DFT results

adsorbate-free Ge(100) with buckled Ge-Ge dimers in a p(2×2) arrangement, surface Ge atom (bonded to 3 Ge, and to N of the adsorbate; 0.6 Å below the adsorbate-free surface's top heavy atom; one of 2 alike) beside intact adsorbed Ti(NMe2)4, 0.78 nm⁻² coverage
functional: HSE06 ΔSCF on r2SCAN+rVV10 geometries
remark: its lab check passed, but had no case like this; a 3p hole stands in for the 3d one
Ge 3d5/2 binding energy (referenced to the vacuum level of the adsorbate-free surface, calibrated to one measured line): 34.00 eV
Ge 3d5/2 core-level shift with respect to the substrate line: 0.18 eV